First-principles data

Compound  Space group  System  Theory  Remark  Result
bare Mo(110)  -  reaction MoO2Cl2 → MoO2Cl* + Cl* at a full inhibitor layer of methanesulfonic acid (bound by MeSO3H → CH3SO3* + ½ H2; 5.9 per nm²), 1.54 nm² cell, gas at 10 Pa  transition-state theory on rev-vdW-DF2//r2SCAN+rVV10  not checked against measurements; from a constrained structure, not a true saddle; includes a rearrangement of the surface; the inhibitors move aside, over an unknown barrier; the product can fall back, so it assumes a further step that takes 1 s; the top may be a constrained point on the way into the layer; with estimated vibrations  log10 of the site-normalized net reaction rate in s⁻¹ at 250 °C, with competing channels neglected -17.6; log10 of the site-normalized net reaction rate in s⁻¹ at 400 °C, with competing channels neglected -16.9; log10 of the site-normalized net reaction rate in s⁻¹ at 550 °C, with competing channels neglected -16.4
surface-bound NH3 on silicon-terminated TaSi2(10-12)  -  -  detailed balance with unit sticking on optB88-vdW//rev-vdW-DF2  the same calculation in rev-vdW-DF2 missed its lab check on binding energies  log10 k_des (s⁻¹) at 200 °C 7.8; log10 k_des (s⁻¹) at 300 °C 9.1; log10 k_des (s⁻¹) at 400 °C 10.1
YCu4In  F-43m  structure optimized with r2SCAN  r2SCAN with spin–orbit coupling  its Fermi surface is small, so slight doping could change this greatly  ρ₀λ product (constant mean free path approximation) 260 ×10⁻¹⁶ Ω m²
amorphous In-Ga-Zn oxide (In:Ga:Zn = 3:1:2)  -  hydroxyl's O at interstitial H (charge +1)  r2SCAN with half a core hole  such values missed their lab check; a learned potential made the glass; some sites include a lasting rearrangement of the glass  16-site average of the O K-shell photoabsorption threshold E_th (0.25 Mb crossing, 1 eV smearing, calibrated to the experimental ZnO peak position) 533.49 eV; O K-edge onset (σ = 0.25 Mb, 1 eV broadening, calibrated to expt. ZnO peak, min. of 16 sites) 532.96 eV; oxygen K-edge X-ray absorption threshold, highest of 16 sites, taken where the cross section reaches 0.25 Mb with 1 eV broadening and calibration against the measured peak of ZnO 534.53 eV; O K-edge onset std. dev. (1σ, 16 sites) 0.43 eV; onset energy of oxygen K-shell absorption (0.25 Mb crossing, 1 eV spectral broadening, calibrated with the measured ZnO peak, average of the 6 atoms with bonds to 2 In and 1 Zn) 533.40 eV; onset energy E_onset of the O K absorption edge at 0.25 Mb (average of the 3 sites with a first coordination shell of 3 In, 1 eV broadening, calibrated against the measured ZnO peak) 533.11 eV
HfO2 (polar orthorhombic, No. 29) doped with Sc and Ta on 3.12% and 3.12% of the cation sites respectively  -  σ = 0, Hf30ScTaO64 SQS (one configuration), monodomain, direction 1 = longest axis, direction 3 = +P defined from the fluorite structure  r2SCAN+rVV10  not checked against measurements  stiffness tensor element c11 407 GPa; stiffness tensor element c22 417 GPa; stiffness tensor element c33 406 GPa; stiffness tensor element c23 134 GPa; stiffness tensor element c13 118 GPa; stiffness tensor element c12 156 GPa
gaseous RhO(OH)2⁺  -  triplet, cation of: dihydroxooxorhodium  ωB97X-D3(BJ)  a ground state's spin is unsure  Hirshfeld charge q(Rh) 1.04 e; Hirshfeld (stockholder) charge of the terminal O directly attached to the central Rh -0.06 e; Hirshfeld group charge of each hydroxido ligand 0.01 e; Hirshfeld spin population ρ_spin(Rh) 1.16; integrated spin density on the monoatomic O ligand of the central Rh (Hirshfeld partitioning) 0.79; Hirshfeld spin population per hydroxo ligand 0.03
AlMe2Cl adsorbed on hydroxylated monoclinic HfO2(001), with 7.6 bridging OH per nm²  -  coverage 0.95 per nm², intact  ωB97M-V//r2SCAN+rVV10  not checked against measurements  ΔE_ads relative to ½ [Al(CH3)2Cl]2(g) -1.64 eV
NbC  Fm-3m  interstitial H diffusion, tunneling neglected  r2SCAN+rVV10 + harmonic transition-state theory on rescaled r2SCAN geometries and vibrations  not checked against measurements; the barrier differs much at the rougher settings that chose the path; most of the impurity would be trapped at vacancies, so a measured diffusivity would be lower  log10 of the diffusion coefficient in m²/s at 100 °C -12.2; log10 of the diffusion coefficient in m²/s at 400 °C -9.6; log10 of the diffusion coefficient in m²/s at 800 °C -8.3; Arrhenius activation energy E_a of diffusion at 400 °C 0.46 eV; common logarithm of the diffusion frequency factor D₀ in m²/s at 400 °C -6.2
a-InGaZnO4 cooled at a rate of 270 × 10¹² K/s  -  O atom (bonded to 3 In and 1 Ga; 3.22 Å from the defect) at interstitial H (charge +1; as a hydroxyl; nearest metals In at 2.7 Å, Zn at 2.8 Å, In at 2.8 Å, In at 3.1 Å and In at 3.1 Å)  LAK on r2SCAN geometries  such values missed their lab check; a learned potential made the glass; includes a lasting rearrangement of the glass  oxygen-17 quadrupolar coupling C_Q -3.19 MHz
scission of CH3N(CH3)CHCHN(CH3)CH3* into CH3N(CH2)CHCHN(CH3)CH3* and H* on the (100) face of the δ phase of Ni2Si terminated by Ni (axes b < a < c)  -  -  harmonic transition-state theory on r2SCAN+rVV10//rev-vdW-DF2  the same calculation in rev-vdW-DF2 missed its lab check on barriers  log10 of the forward rate constant in s⁻¹ at 200 °C 6.8; log10 of the forward rate constant in s⁻¹ at 300 °C 8.0; log10 of the forward rate constant in s⁻¹ at 400 °C 8.8; log10 of the backward rate constant in site⁻¹ s⁻¹ at 300 °C and unit coverages 7.5; log10 of the reaction probability per gas-surface collision at 300 °C 0.0
the aqueous cleavage of the Nb-N bond of NbO(OH)2-NHNbO(OH)2 (a cluster model of the oxidised surface of a nitride of Nb) by H3PO4  -  3 further explicit waters, etchant at 1 mol/L, a path on which the metal first binds the new group  PBE0-D3(BJ)/SMD//B3LYP-D4  this method missed its lab check; includes the metal's uptake of water; the metal may hold too few waters; forms with a further bridge, which can be much lower, were left out  free energy of the pre-reaction complex with respect to the isolated reactants at 25 °C -38.7 kJ/mol; Gibbs free energy of the first transition state (Nb-O bond formation) relative to the separated reactants at 25 °C -20.7 kJ/mol; relative free energy ΔG of IM1 at 25 °C (bond still intact, new ligand other than water at the metal centre, separated reactants taken as zero) -32.8 kJ/mol; free energy of the hydrogen-transfer transition state TS2 with respect to the isolated reactants at 25 °C -34.6 kJ/mol; second-intermediate free energy referenced to the free reactants (bond not yet broken, entering group other than water bonded to the metal, 25 °C) -82.5 kJ/mol; TS3 free energy referenced to the free reactants (Nb-O bond making, 25 °C) -52.4 kJ/mol
Si–N scission of a water-solvated silicon nitride cluster (Si(OH)3-N(SiH3)2) by H3PO4 in combination with the H3O⁺ cation  -  reactants plus 3 explicit H2O, preformed etchant complex conc. 1 M, associative mechanism  ωB97M-V/C-PCM//B3LYP-D4  this method missed its lab check  free energy of the pre-reaction complex with respect to the isolated reactants at 25 °C 14.8 kJ/mol; Gibbs free energy of the first transition state (Si-O bond formation) relative to the separated reactants at 25 °C 41.4 kJ/mol; Gibbs free energy of the intermediate (adduct) relative to the separated reactants at 25 °C 17.7 kJ/mol; Gibbs free energy of TS2 (Si–N bond cleavage) relative to the separated reactants at 25 °C 32.6 kJ/mol; G_rel of the product complex (25 °C, reference: infinitely separated reactants) -27.7 kJ/mol
clean InP (110) facet  -  reaction Zn(CH3)2(g) → ZnCH3* + CH3* (dissociative adsorption; ZnCH3 goes to the P atom and CH3 to the In atom) at two top atoms that surface each other across a trough (bare In and bare P), 1.47 nm² supercell  r2SCAN+rVV10  -  Bader atomic charge Q(In) of the reacting atom in the transition-state structure 0.99 e; Bader atomic charge Q(P) of the reacting atom in the transition-state structure -0.96 e; Bader atomic charge Q(Zn) of the reacting atom in the transition-state structure 0.82 e; Bader atomic charge Q(C) of the reacting atom in the transition-state structure -0.53 e
elementary step PF* → F* + P* over the silicon-terminated (10-11) facet of hexagonal MoSi2  -  -  rev-vdW-DF2  this method missed its lab check  energy barrier for the surface reaction from the adsorbed initial state 0.43 eV
Y_i in amorphous Si3N4  -  defect charge +3, energetically preferred site of each cell, arithmetic mean over cells  r²SCAN  a learned potential made the glass; the guest binds to a flaw of the glass in some cells  Bader charge of Y 2.12 e; total magnetization 0 μB
the gas-phase dissociative ionization e⁻ + SbFCl2 → SbCl2⁺ + F + 2 e⁻  -  -  ωB97M-V//ωB97X-D3(BJ)  not checked against measurements  thermodynamic threshold (T = 0 K) 12.93 eV